When Tb-doped, O-deficient tetragonal ZrO2 (P42/nmc) with Tb on 6.25% of cation sites and compensating vacancies on 1.56% of O sites (relaxed lattice parameters and positions (zero stress), one Zr30Tb2O63 SQS, no configurational averaging) is calculated with r2SCAN+rVV10, the effective coordination number around Tb is 7.8, the average bond distance of Tb to its bonded neighbors is 2.333 Å, the effective coordination number around Zr is 6.8, the average bond distance of Zr to its bonded neighbors is 2.158 Å, the effective coordination number around O is 3.4 and the average bond distance of O to its bonded neighbors is 2.167 Å.
When Tb-doped, O-deficient tetragonal Hf0.5Zr0.5O2 (P42/nmc) with Tb on 12.5% of cation sites and compensating vacancies on 3.12% of O sites (relaxed lattice parameters and positions (zero stress), one Hf14Zr14Tb4O62 SQS, no configurational averaging) is calculated with r2SCAN+rVV10 (remark: the tetragonal cell is distorted, and is tetragonal only on average; nearer to cubic than to tetragonal), the effective coordination number around Tb is 7.5, the average bond distance of Tb to its bonded neighbors is 2.337 Å, the effective coordination number around Hf is 6.7, the average bond distance of Hf to its bonded neighbors is 2.133 Å, the effective coordination number around Zr is 7.0 and the average bond distance of Zr to its bonded neighbors is 2.168 Å.